* CsCl-type PdCu, Ru_Cu, 1/16 substitution: PBEsol substitution energy E_sub 1.38 eV
* hexagonal Y₆NiIn₂ (#189), Zr_Y (14-fold site), 1/18 substitution: rev-vdW-DF2 density of states within about 0.4 eV of the Fermi energy 1.309 states/eV per atom
* hexagonal VNiGe (#186), Cr_V, 1/12 substitution: PBEsol (remark: doubtful) largest local spin magnetic moment μ_spin 2.313 μB
* IrNi3Se8 (P-3m1): r²SCAN+rVV10 density of states within about 0.4 eV of the Fermi energy 0.395 states/eV per atom
* tetragonal Ti₅CuAl₄ (#123): PBEsol C33 178.4 GPa, C44 114.2 GPa, isotropic Poisson ratio (VRH) 0.261, longitudinal wave velocity of the polycrystalline aggregate 7.003 km s⁻¹, vt (polycrystal) 3.980 km s⁻¹, Debye temperature derived from elastic moduli 530.1 K
* (100) tetragonal MnFe₃ surface (#139), 6.9 Å thick film: HSE06 (remark: doubtful) work function Φ 4.19 eV
* SrMnTeO6 (P312), (11-20) surface, 5.1 Å film: HSE12 electron affinity 4.53 eV
* orthorhombic Hf₃Ir₂PdZnIn₂ (#38): r2SCAN average volume per atom 18.0 Å3/atom
* (010) monoclinic RbNa₄I₅ surface (#12), 4.6 Å thick film: r²SCAN+D3(BJ)-ATM (remark: doubtful: it includes the strain energy of another functional's geometry) surface energy per unit area 0.23 J m⁻²
* triclinic PbSn₅SeS₅ (#1): HSE06 (remark: doubtful: it includes the strain energy of another functional's geometry) enthalpy of mixing ΔH_mix from the C2/m end members PbSn₅Se₆ and PbSn₅S₆ 2.517 meV per atom
* B4P3As (P3m1), (11-20) surface, 4.8 Å film: optPBE-vdW valence band maximum below the vacuum level 5.89 eV
* tetragonal Al₄SnGeTe₂ (#82): r2SCAN directionally averaged hole effective mass (harmonic mean) 0.224 m_0, enthalpy of mixing ΔH_mix from the I-42d end members Al₂GeTe and Al₂SnTe 7.130 meV per atom, G_Hill 29.18 GPa, modulus of elasticity (Hill average) 73.60 GPa, isotropic Poisson ratio (VRH) 0.261, longitudinal wave velocity of the polycrystalline aggregate 4.729 km s⁻¹
* ThCuPO (P4/nmm), (100) surface, 3.9 Å film: HSEsol (remark: doubtful: it includes the strain energy of another functional's geometry) surface energy per unit area 1.40 J m⁻²
* Sc2V2O7 (C2/m), (010) surface, 4.4 Å film: r²SCAN+SOC electron affinity 2.67 eV
* orthorhombic CaCu₃O₄ (#65), Ba_Ca, 1/4 substitution: HSE06 (remark: doubtful: it includes the strain energy of another functional's geometry) substitution energy E_sub 0.54 eV
* (110) tetragonal Sr₂MgZn surface (#123), 8.2 Å thick film: rev-vdW-DF2 work function Φ 2.75 eV